Compound & Symmetry & Theory & g(E$_{F}$) [per eV per atom] \\
\hline
Fe$_{14}$RhIr & P4/mmm & r2SCAN & 0.63 \\
Ca2Ag4Zn3Ga & P-4m2 & r2SCAN & 0.47 \\
Heusler YMgZn$_{2}$ & - & r2SCAN & 0.31 \\
SrCa$_{2}$Ga$_{2}$Si$_{2}$ & Immm & r2SCAN & 0.23 \\
Ag$_{5}$S & Cmmm & r2SCAN & 0.20 \\
Ti$_{5}$MoPt$_{4}$ & P4/mmm & r2SCAN & 0.99 \\
Ba$_{2}$Ni$_{2}$Au & Immm & r2SCAN & 0.63 \\
PdV$_{3}$S$_{6}$ & P$\bar{1}$ & r2SCAN & 0.34 \\
Sc2CoAl4Si2 & I4/mmm & r2SCAN & 0.23 \\
ordered Hf$_{0.5}$Ti$_{0.5}$N & P4/mmm & r2SCAN & 0.40 \\
Ba$_{4}$PdIn & P2$_{1}$/m & r2SCAN & 0.93 \\
TiNi$_{4}$Zn$_{5}$ & P4/mmm & r2SCAN & 0.44 \\